[HSE03] layered LiNbO2, chlorine replacing oxygen, 1 in every 16 substituted: calculated maximum gap around the Fermi energy = 1.582 eV, calculated E_LUMO − E_HOMO = 0.000 eV, M_tot per cell = 1 Bohr magnetons, max. atomic spin moment ms = 0.206 Bohr magnetons
[PBE+D3] ordered AlP0.2As0.8(11-20) [R3m], film 6.0 angstroms in thickness: electron affinity χ = 4.95 eV
[PET-OMat-S (machine-learned potential)] MoSe3TaTe [P3m1], scandium replacing molybdenum, 1 in every 4 substituted (remark: doubtful: it includes the strain energy of another functional's geometry): ΔE_sub = -0.74 eV
[rev-vdW-DF2] ordered Ta0.5Nb0.5WS4 [Pmm2], bismuth replacing tungsten (site 2 of 2), 1 in every 4 substituted (remark: doubtful: it includes the strain energy of another functional's geometry): ΔE_sub = 4.93 eV
[GW (G0W0 from PBE)] NaLi3Cl4 [Pm-3m]: calculated bandgap = 8.57 eV
[HSE06+D3(BJ)] GaInO4Zn(11-20) [R3m], film 6.6 angstroms in thickness: ionisation energy = 7.34 eV
[DFT-PBEsol] PtS4Se4Sn2Zr, neutral tin on the selenium site (next to 1 Pt and 2 Sn) in a sheet, 36 atoms per supercell, pure elements as reference: formation energy = 0.90 eV
[r2SCAN+D3(BJ)] ordered Hf0.5Ti0.5S2 [P2/m], two-dimensional crystal, layer count 2 (remark: doubtful): average electron effective mass = 0.48 mₑ
[DFT-PBE] AgSe [F-43m]: electronic DOS in a window of about ±0.4 eV centered on the Fermi energy = 0.859 states/eV per atom
[DFT-PBEsol] C2TaTi [R-3m], neutral tantalum on the titanium site, supercell of 28 atoms: electronic DOS in a window of about ±0.4 eV centered on the Fermi energy = 0.294 states/eV per atom
[DFT (r2SCAN)] InO4ScZn [R3m], gallium replacing zinc, 1 in every 4 substituted: calculated maximum gap around the Fermi energy = 2.321 eV, calculated E_LUMO − E_HOMO = 0.000 eV
[LAK] PbS2Sn(110) [P4/mmm], film 5.9 angstroms in thickness: ionisation energy = 4.28 eV